DFT results

In2O3:Si (Ia-3, [Si] = 9.5×10²⁰ cm⁻³, 3.12% of In sites), periodic array of neutral dopants, site beside 6 O, at the undoped r2SCAN lattice, site symmetry -3, no spin-orbit coupling / r2SCAN (remark: the same calculation in HSE06 missed its lab check; another form is close in energy, and other methods may prefer it) / Fermi level above the valence band edge 2.755 eV / rise of the absorption edge 1.122 eV / optical effective mass of the electrons 0.397 m_e / unscreened plasma energy 1.82 eV
tetragonal P42/nmc Hf0.5Zr0.5O2 with Al substituting 6.25% of the cation sites and charge-compensating vacancies on 1.56% of the O sites, clamped to the polar phase's (111) plane at +1% biaxial strain, in its own lowest orientation, one quasi-random Hf15Zr15Al2O63 cell / r2SCAN+rVV10 (remark: the tetragonal cell is distorted, and is tetragonal only on average) / volume per cation site 33.25 Å³ / mean in-plane stress (positive if tensile) 0.6 GPa
interstitial O in an Mo(110)-electroded amorphous SiO2 stack with an areal O excess of 1.8 nm⁻², 1.4 Å from the electrode's outer plane at interface 2, 8.9×10¹³ per cm² / r2SCAN (remark: one site in one model) / number of Bader electrons that the electrode gains from the defect 0.21 / length of the O atom's shortest bond, to Si 1.62 Å / Bader charge of the O atom -1.51 e
gas-phase reaction NCCHO → NCCO + H / ωB97M-V//PBE0-D3(BJ) (remark: not checked against measurements) / reaction enthalpy at 298 K 379.9 kJ/mol
rhombohedral yttrium oxyfluoride in R-3m, S substituting for F / DD-RSH-CAM (remark: a further charge may be stable; this method missed its lab check) / highest stable charge 5 e / lowest stable charge -1 e
elementary step N2H4* → NH2NH* + H* on Ru(0001) precovered with 1.3 cyclopentadienyl groups per nm², 1.59 nm² cell / r2SCAN+rVV10//rev-vdW-DF2 (remark: the same calculation in rev-vdW-DF2 missed its lab check on clean surfaces' barriers; any barrier to entering the layer is left out) / energy of the transition state relative to the gas-phase reactant -0.65 eV
non-crystalline In–Ga–Zn oxide with [In]:[Ga]:[Zn] = 5:1:6, Zn atom (bonded to 5 O; 2.47 Å from the defect) at an O vacancy holding two H (charge +2; as one H on metal and a hydroxyl; the missing O was bonded to 2 In and 1 Ga; nearest metals Ga at 1.7 Å, In at 2.1 Å, Zn at 3.2 Å, In at 3.3 Å and Zn at 3.4 Å) / HSE06 on r2SCAN geometries (remark: such values missed their lab check; a learned potential made the glass) / quadrupole coupling C_Q of ⁶⁷Zn -22.6 MHz
V_O in a-In-Ga-O (In:Ga = 1:1), 180-atom sample no. 5, Fermi level at the conduction band minimum, against ½O2 / HSE06 (remark: a learned potential made the glass; not checked against measurements) / lowest formation energy plus long-range migration barrier (charge +2) 3.02 eV
polar orthorhombic (Pca21) Hf0.5Zr0.5O2 with Zn on 9.38% of the cation sites and compensating vacancies on 4.69% of the O sites, stress-free, one quasi-random Zr15Hf14Zn3O61 cell / HSE06 (remark: linear only in small fields) / mean static permittivity (at fixed strain) 24.5 / static permittivity along the long axis a (at fixed strain) 20.6 / static permittivity along b (at fixed strain) 24.9 / static permittivity along the polar axis c (at fixed strain) 28.0
the gas-phase dissociative ionization e⁻ + Zn(OH)(Me-amd) → Zn(OH)⁺ + Me-amd + 2 e⁻, Me-amd: N,N'-dimethylacetamidinato / ωB97M-V//ωB97X-D3(BJ) (remark: not checked against measurements) / thermochemical threshold energy at 0 K 12.28 eV
the gas-phase protolysis Pt(acac)2 + N2H4 → Pt(NH2NH)(acac) + Hacac, Hacac: acetylacetone (enol), acac: acetylacetonate / transition-state theory with Eckart tunneling on ωB97M-V//ωB97X-D3(BJ) (remark: this method missed its lab check on rates) / log10 of the rate constant in cm³ molecule⁻¹ s⁻¹ (100 °C, high-pressure limit) -24.9 / log10 of the rate constant in cm³ molecule⁻¹ s⁻¹ (200 °C, high-pressure limit) -22.6 / log10 of the rate constant in cm³ molecule⁻¹ s⁻¹ (300 °C, high-pressure limit) -21.1 / log10 of the rate constant in cm³ molecule⁻¹ s⁻¹ (400 °C, high-pressure limit) -20.0
amorphous oxide of In and Zn in the atomic ratio 1:1, Zn atom (bonded to 4 O; 2.29 Å from the defect) at interstitial H (charge -1; as H on metal; nearest metals In at 1.8 Å, Zn at 2.3 Å, Zn at 2.6 Å, Zn at 2.7 Å and In at 3.2 Å) / LAK on r2SCAN geometries (remark: such values missed their lab check; a learned potential made the glass; usually not the lowest form at this charge) / quadrupole coupling C_Q of ⁶⁷Zn -21.4 MHz
non-crystalline In–Ga–Zn oxide with [In]:[Ga]:[Zn] = 1:1:4, In atom (bonded to 5 O; 2.91 Å from the defect) at interstitial H (charge -1; as H on metal; nearest metals Zn at 1.7 Å, In at 1.9 Å, Zn at 2.5 Å, In at 2.9 Å and Zn at 3.2 Å) / r2SCAN (remark: not checked against measurements; a learned potential made the glass; usually not the lowest form at this charge; without the cell's charged background, about 0.2 eV higher per unit of positive charge; with the core hole its sign may differ) / initial-state In 1s binding-energy shift (relative to its element's mean in the defect-free film) -0.10 eV / initial-state In 1s binding-energy shift (relative to the same atom without the defect) 0.14 eV
interstitial F in amorphous Ga2O3, charge -1, as a fluoride ion, with F bonded to Ga at 2.03 Å, Ga at 2.06 Å, Ga at 2.29 Å / r2SCAN (remark: a learned potential made the glass) / highest harmonic wavenumber of the defect's atoms, with the host held 398 cm-1 / Bader charge of that F -0.82 e
amorphous InGaZnO4 (cooled at 3 K/ps), Ga atom (bonded to 4 O; 3.58 Å from the defect) at an O vacancy (charge +2; the missing O was bonded to 1 In, 1 Ga and 2 Zn; nearest metals Zn at 2.1 Å, In at 2.2 Å, Zn at 2.3 Å, Ga at 2.6 Å and Ga at 3.6 Å) / r2SCAN (remark: not checked against measurements; a learned potential made the glass; includes a lasting rearrangement of the glass; without the cell's charged background, about 0.2 eV higher per unit of positive charge; with the core hole its sign may differ) / initial-state Ga 1s binding-energy shift (relative to its element's mean in the defect-free film) 0.40 eV / initial-state Ga 1s binding-energy shift (relative to the same atom without the defect) 0.17 eV
otherwise clean silicon(001)-2×1 with one arsenic atom in the nearest like top site not bonded to the site, reaction H* + H* → H2(g) (recombinative desorption) at neighbouring atoms of two dimers in one row (Si-H and Si-H), 2.36 nm² cell / r2SCAN+rVV10 (remark: this method missed its lab check on barriers; a bare dimer is flat rather than buckled in some state) / activation barrier 2.28 eV / reverse barrier (from the adsorbed products) 0.14 eV
antipolar orthorhombic Pbca Hf0.5Zr0.5O2 with a titanium cation fraction of 9.38%, stress-free, one quasi-random Zr15Hf14Ti3O64 cell / r2SCAN (remark: not checked against measurements) / energy relative to the polar Pca21 phase -3.0 meV per formula unit
Si(100)-(2×1) with one NH2 and one H coadsorbed on each dimer in a non-alternating arrangement along the row, Mo atom (in Cl2MoO; bonded to O and 2 Cl, and to 2 N of the surface) of reacted MoO2Cl2 (split into Cl2MoO (on N) and O (on Si)), coverage 0.85 per nm² / r2SCAN ΔSCF on r2SCAN+rVV10 geometries (remark: not checked against measurements; other products may be lower; less sure for a transition metal in a compound) / initial-state part of the Mo 3d5/2 shift (relative to Mo bonded to 2 O and 2 Cl in gaseous MoO2Cl2) -3.70 eV
gaseous TaCl2(OEt), name: dichloro(ethoxo)tantalum / r2SCAN-D4//ωB97X-D3(BJ) / electronic energy of the triplet relative to the singlet 0.09 eV
HF adsorbed on the Si-terminated Mo5Si3(110) surface / rev-vdW-DF2 / F-H bond length within the adsorbate 0.95 Å
rutile TiO2 with 1 Zn for Ti and 2 Sb for Ti in 8 formula units, lowest arrangement found, stress-free, space group Imm2, the ideal rutile cell's axes a ≤ b / r2SCAN+rVV10 (remark: not checked against measurements; undoped rutile TiO2 comes out much too soft; includes local shifts around the defects) / mean polar displacement of Ti along a 0.000 Å / mean polar displacement of Ti along b 0.000 Å / mean polar displacement of Ti along c 0.033 Å
α-cristobalite SiO2(101) slab terminated with F at an areal density of 4.9 nm⁻², etch step (*O)3SiF + COF2(g) → (*O)2SiF2 + *OCOF (COF2 breaking the Si-O back bond), 1.63 nm² cell / HSE06-D3(BJ)//r2SCAN+rVV10 with a CCSD(T) cluster correction (remark: r2SCAN+rVV10 missed its lab check on barriers) / activation barrier (from the adsorbed state) 2.22 eV / transition-state energy (relative to the separated reactants) 1.97 eV / reverse barrier 1.69 eV / overall barrier (largest rise from any state to a later one) 2.22 eV
the reaction (CH3)2NNH2* → N(CH3)2* + NH2* on Ir(111) precovered with 9.7 F per nm², 1.03 nm² cell / harmonic transition-state theory on RPBE//rev-vdW-DF2 (remark: the barrier may be too low, as DFT didn't follow the whole path) / log10 of the forward rate constant in s⁻¹ (200 °C) 4.9 / log10 of the forward rate constant in s⁻¹ (300 °C) 6.5 / log10 of the forward rate constant in s⁻¹ (400 °C) 7.5 / log10 of the backward rate constant in s⁻¹ (300 °C, per site at unit coverages) 3.9
bare Co(0001) slab, isopropoxodimethylaluminium adsorbed, 0.84 nm² cell / transition-state theory on r2SCAN+rVV10 / Arrhenius activation energy of molecular desorption (250 °C) 1.83 eV / log10 of the prefactor of molecular desorption in s⁻¹ (250 °C) 18.4 / log10 of the rate constant of molecular desorption in s⁻¹ (150 °C) -3.4 / log10 of the rate constant of molecular desorption in s⁻¹ (250 °C) 0.8 / log10 of the rate constant of molecular desorption in s⁻¹ (350 °C) 3.6 / log10 of the rate constant of molecular desorption in s⁻¹ (450 °C) 5.6
the Σ3 (111)[1-10] symmetric tilt grain boundary in diamond-cubic C / r2SCAN (remark: not checked against measurements) / work of separation 9.34 J/m²
epsilon-Cu15Si4 / rev-vdW-DF2 / energy of formation -0.05 eV/atom
α-AlF3(01-12) with one added AlF3 unit, ligand transfer F* + BBr3 → Br* + BFBr2, which hands Br to the added Al atom (originally bonded to 5 F), 1.92 nm² cell / HSE06-D3(BJ)//r2SCAN+rVV10 (remark: not checked against measurements) / adsorption energy before reaction (negative if bound) -0.73 eV / reaction energy (from the separated reactants to the separated products) -0.37 eV / reaction energy (from the separated reactants to the adsorbed products, before desorption) -1.05 eV / desorption energy of the gaseous product 0.67 eV
polar orthorhombic (Pca21) Hf0.5Zr0.5O2 with Ge on 6.25% of the cation sites, (111) film at 0% biaxial strain, one quasi-random Hf15Zr15Ge2O64 cell, uniform polarization reversal through the tetragonal structure / PBEsol (remark: the same calculation in r2SCAN+rVV10 missed its lab check; real films switch at far lower fields) / intrinsic coercive field from the path's steepest slope (forward) 8.5 MV/cm / intrinsic coercive field from the path's steepest slope (backward) 9.3 MV/cm
non-crystalline In–Ga–Zn oxide with [In]:[Ga]:[Zn] = 3:1:2, Zn atom (bonded to 4 O at 1.89 to 2.17 Å), defect-free, quenched sample 7 / HSE06 on r2SCAN geometries (remark: such values missed their lab check; a learned potential made the glass) / quadrupole coupling C_Q of ⁶⁷Zn -25.5 MHz
platinum (Pt) in Fm-3m, Re_Pt at the (111) intrinsic stacking fault / r2SCAN (remark: not checked against measurements) / segregation energy (on the site nearest the fault plane, negative if bound) -0.039 eV
NiAl (CsCl prototype), Σ5 (310)[001] symmetric tilt grain boundary, interstitial F, most stable interstitial site, one solute atom per 0.78 nm² / r2SCAN (remark: not checked against measurements) / segregation energy from an interstitial site in bulk NiAl (negative if bound) -2.26 eV
Me-amd overlayer on the mixed Al/Co-terminated (110) face of CoAl, 1.6 nm² cell, Me-amd: N,N'-dimethylacetamidinate / r2SCAN+rVV10//rev-vdW-DF2 (remark: not checked against measurements; the program warned about an electronic state; the slab's lower magnetic state isn't used) / mean formation energy per adsorbate (1.3 per nm², against CH4(g), NH3(g) and H2(g)) 3.19 eV